First-principles data

AlGa4Zn3Ca2 [#115], neutral Ca self-interstitial (Ca_i), supercell size: 30 atoms by DFT (LDA) → D(E) averaged from about 0.4 eV below to about 0.4 eV above EF 0.259 states/eV per atom
Zr3Hf2C2N3(110) surface [#139], 9.2 Å slab by N12 (remark: doubtful: it includes the strain energy of another functional's geometry) → E_surf 1.63 J m-2
LaPdP [P63/mmc], (11-20) surface, 4.2 Å film by DFT-r2SCAN → ionization potential 3.67 eV
MgNi3 [P-4m2], Pd substituting for Ni (12-fold site), 5.56% Pd by DFT (LDA) → D(E) averaged from about 0.4 eV below to about 0.4 eV above EF 1.162 states/eV per atom
TaZrSi(100) surface [#129], 7.6 Å slab by r²SCAN+SOC → D(E) averaged from about 0.2 eV below to about 0.2 eV above EF 0.898 states/eV per atom
SnIn2Ag2 [#127] by MACE-MPA-0 (machine-learned potential) (remark: without LO-TO splitting) → highest optical phonon frequency at Γ 138 1/cm
HfTiMnRh, (110) film, about 9 Å thick, with Re for the outermost Mn by DFT-r2SCAN (remark: doubtful: a missing or small moment may come from starting with too little spin, or none) → vacuum work function 4.56 eV
Cr2Fe5 [I4/mmm], (001) surface, 9.6 Å film by v2-sregTM → magnetization M 2.03 μB per atom
AgRuO3 [#47], neutral missing O atom (v_O) (4-fold site), supercell size: 30 atoms by DFT (LDA) → D(E) averaged from about 0.4 eV below to about 0.4 eV above EF 0.555 states/eV per atom
HgCd2Se3 [#44] by DFT-r2SCAN → a-axis lattice constant 4.353 Å, lattice parameter b 13.05 Å, c lattice constant 6.142 Å
PtKF6(11-20) surface [#166], 3.8 Å slab by r²SCAN+D3(BJ)+SOC → calculated bandgap 0.00 eV
PdIr2Cr(11-20) surface [#166], 4.0 Å slab by DFT-PBEsol → vacuum work function 4.67 eV
Sn6CGe5 [#1], Si replacing Ge (Si_Ge) (site 5 of 5), 1 in every 10 substituted by DFT-PBEsol → substitution energy E_sub 0.20 eV
Cr3V2 [#139], Zr replacing vanadium (Zr_V), 1 in every 10 substituted by rMS-RPBEl → D(E) averaged from about 0.4 eV below to about 0.4 eV above EF 0.860 states/eV per atom
Au4GeBi2 [#11], neutral missing Bi atom (v_Bi) (next to 6 Au and 1 Ge), supercell size: 28 atoms by DFT-HSE06 → D(E) averaged from about 0.4 eV below to about 0.4 eV above EF 0.346 states/eV per atom
IrCuS2(11-20) surface [#166], 14.3 Å slab by DFT-HSE06 (remark: doubtful: it includes the strain energy of another functional's geometry) → E_surf 1.09 J m-2